Calculated properties

Compound, Space group, Functional, Result
Y6MoSb2, P-62m, r2SCAN+rVV10, stiffness coefficient c11 117 GPa; stiffness coefficient c12 44.4 GPa; stiffness coefficient c13 40.7 GPa; stiffness coefficient c33 82.3 GPa; stiffness coefficient c44 49.3 GPa
Sr2Pt3Sn, R-3m, r2SCAN meta-GGA, stiffness coefficient c11 167 GPa; stiffness coefficient c12 60.5 GPa; stiffness coefficient c13 77.7 GPa; stiffness coefficient c33 185 GPa; stiffness coefficient c44 27.5 GPa; stiffness coefficient c14 2.8 GPa
La4Cu6MnS10, P-1, r2SCAN meta-GGA, stiffness coefficient c45 -4.9 GPa; stiffness coefficient c46 -3.7 GPa; stiffness coefficient c56 2.8 GPa
Sr3CoScO6, R-3c, r2SCAN+U, stiffness coefficient c11 229 GPa; stiffness coefficient c12 82.2 GPa; stiffness coefficient c13 60.4 GPa; stiffness coefficient c33 316 GPa; stiffness coefficient c44 72.7 GPa; stiffness coefficient c14 8.4 GPa
BaSb2F12, P-1, r2SCAN+rVV10, stiffness coefficient c45 3.0 GPa; stiffness coefficient c46 -2.0 GPa; stiffness coefficient c56 -1.8 GPa
La2Cu3Ga4Al, P-4m2, r2SCAN meta-GGA, stiffness coefficient c11 169 GPa; stiffness coefficient c12 31.4 GPa; stiffness coefficient c13 71.1 GPa; stiffness coefficient c33 136 GPa; stiffness coefficient c44 63.6 GPa; stiffness coefficient c66 41.5 GPa
AgMg3(CO3)4, C2, r2SCAN meta-GGA, stiffness coefficient c11 151 GPa; stiffness coefficient c12 83.7 GPa; stiffness coefficient c13 83.1 GPa; stiffness coefficient c22 221 GPa; stiffness coefficient c23 50.0 GPa; stiffness coefficient c33 184 GPa
Al2O3, R-3, r2SCAN meta-GGA, stiffness coefficient c11 491 GPa; stiffness coefficient c12 135 GPa; stiffness coefficient c13 76.5 GPa; stiffness coefficient c33 367 GPa; stiffness coefficient c44 101 GPa; stiffness coefficient c14 7.6 GPa
MgPt3B, R-3m, r2SCAN meta-GGA, stiffness coefficient c11 318 GPa; stiffness coefficient c12 142 GPa; stiffness coefficient c13 98.2 GPa; stiffness coefficient c33 220 GPa; stiffness coefficient c44 39.6 GPa; stiffness coefficient c14 -1.0 GPa
LaMgAg4, F-43m, r2SCAN meta-GGA, stiffness coefficient c11 106 GPa; stiffness coefficient c12 61.8 GPa; stiffness coefficient c44 34.4 GPa
CaRhIn, Pnma, r2SCAN meta-GGA, stiffness coefficient c11 105 GPa; stiffness coefficient c12 53.0 GPa; stiffness coefficient c13 57.0 GPa; stiffness coefficient c22 96.8 GPa; stiffness coefficient c23 82.2 GPa; stiffness coefficient c33 125 GPa
LiHSO4, P21/c, r2SCAN+rVV10, stiffness coefficient c11 25.2 GPa; stiffness coefficient c12 16.6 GPa; stiffness coefficient c13 14.5 GPa; stiffness coefficient c22 68.5 GPa; stiffness coefficient c23 22.2 GPa; stiffness coefficient c33 52.9 GPa
(NH4)2Zn2P6O18·8H2O, P-1, r2SCAN+rVV10, stiffness coefficient c11 68.9 GPa; stiffness coefficient c12 23.6 GPa; stiffness coefficient c13 23.3 GPa; stiffness coefficient c22 63.0 GPa; stiffness coefficient c23 34.0 GPa; stiffness coefficient c33 65.9 GPa
Pb2SiSe4, P21/c, r2SCAN+rVV10, stiffness coefficient c44 11.8 GPa; stiffness coefficient c55 21.2 GPa; stiffness coefficient c66 11.1 GPa; stiffness coefficient c15 -1.2 GPa; stiffness coefficient c25 -1.2 GPa; stiffness coefficient c35 -2.8 GPa
Sr3InP, C2/m, r2SCAN+rVV10, stiffness coefficient c44 18.2 GPa; stiffness coefficient c55 6.1 GPa; stiffness coefficient c66 10.0 GPa; stiffness coefficient c15 -10.7 GPa; stiffness coefficient c25 1.0 GPa; stiffness coefficient c35 -5.5 GPa
GeNb3S6, P63/mcm, r2SCAN meta-GGA, stiffness coefficient c11 182 GPa; stiffness coefficient c12 48.6 GPa; stiffness coefficient c13 22.9 GPa; stiffness coefficient c33 100 GPa; stiffness coefficient c44 36.0 GPa
Ta3WMo, C2/m, r2SCAN meta-GGA, stiffness coefficient c44 81.3 GPa; stiffness coefficient c55 94.9 GPa; stiffness coefficient c66 84.2 GPa; stiffness coefficient c15 -1.2 GPa; stiffness coefficient c25 -13.7 GPa; stiffness coefficient c35 13.1 GPa
C16H18O6, P-1, r2SCAN+rVV10, stiffness coefficient c44 9.2 GPa; stiffness coefficient c55 14.3 GPa; stiffness coefficient c66 5.0 GPa; stiffness coefficient c14 3.7 GPa; stiffness coefficient c15 -4.9 GPa; stiffness coefficient c16 -0.8 GPa
LaCo2Al10, Cmcm, r2SCAN meta-GGA, stiffness coefficient c44 73.3 GPa; stiffness coefficient c55 82.5 GPa; stiffness coefficient c66 74.1 GPa
Ba8CuGa2, C2/m, r2SCAN meta-GGA, stiffness coefficient c46 1.1 GPa
Mn5Cr3O16, Cm, r2SCAN+U, stiffness coefficient c11 304 GPa; stiffness coefficient c12 98.8 GPa; stiffness coefficient c13 83.1 GPa; stiffness coefficient c22 301 GPa; stiffness coefficient c23 83.6 GPa; stiffness coefficient c33 209 GPa
TiMnRhGe, F-43m, r2SCAN meta-GGA, stiffness coefficient c11 377 GPa; stiffness coefficient c12 145 GPa; stiffness coefficient c44 117 GPa
Ba8Al10O5(BO3)12, P-1, r2SCAN meta-GGA, stiffness coefficient c11 150 GPa; stiffness coefficient c12 46.5 GPa; stiffness coefficient c13 45.1 GPa; stiffness coefficient c22 131 GPa; stiffness coefficient c23 49.3 GPa; stiffness coefficient c33 110 GPa
Zr2TiNi2Pd2As4, Pm, r2SCAN meta-GGA, stiffness coefficient c11 200 GPa; stiffness coefficient c12 107 GPa; stiffness coefficient c13 92.2 GPa; stiffness coefficient c22 205 GPa; stiffness coefficient c23 104 GPa; stiffness coefficient c33 263 GPa
CrNi6Au, P4/mmm, r2SCAN meta-GGA, stiffness coefficient c11 267 GPa; stiffness coefficient c12 161 GPa; stiffness coefficient c13 148 GPa; stiffness coefficient c33 259 GPa; stiffness coefficient c44 115 GPa; stiffness coefficient c66 134 GPa
Zr3Ti4, P63/m, r2SCAN meta-GGA, stiffness coefficient c11 134 GPa; stiffness coefficient c12 94.1 GPa; stiffness coefficient c13 78.4 GPa; stiffness coefficient c33 177 GPa; stiffness coefficient c44 44.6 GPa
BaGa, P-1, r2SCAN meta-GGA, stiffness coefficient c24 -0.3 GPa; stiffness coefficient c25 0.0 GPa; stiffness coefficient c26 1.7 GPa; stiffness coefficient c34 -2.0 GPa; stiffness coefficient c35 0.9 GPa; stiffness coefficient c36 1.3 GPa
Li2AgSb, F-43m, r2SCAN meta-GGA, stiffness coefficient c11 59.5 GPa; stiffness coefficient c12 45.8 GPa; stiffness coefficient c44 52.1 GPa
Zr2NbB6, P6/mmm, r2SCAN meta-GGA, stiffness coefficient c11 577 GPa; stiffness coefficient c12 79.2 GPa; stiffness coefficient c13 151 GPa; stiffness coefficient c33 419 GPa; stiffness coefficient c44 247 GPa
MnTi(BO3)2, R-3, r2SCAN+U, stiffness coefficient c11 342 GPa; stiffness coefficient c12 111 GPa; stiffness coefficient c13 90.4 GPa; stiffness coefficient c33 190 GPa; stiffness coefficient c44 57.4 GPa; stiffness coefficient c14 20.0 GPa
anti-K2NiF4-type Ba4As2O, -, r2SCAN+rVV10, stiffness coefficient c11 91.1 GPa; stiffness coefficient c12 20.7 GPa; stiffness coefficient c13 24.0 GPa; stiffness coefficient c33 79.3 GPa; stiffness coefficient c44 19.7 GPa; stiffness coefficient c66 22.4 GPa
FeVO4-I, -, r2SCAN+U, stiffness coefficient c45 -0.1 GPa; stiffness coefficient c46 -1.7 GPa; stiffness coefficient c56 -4.9 GPa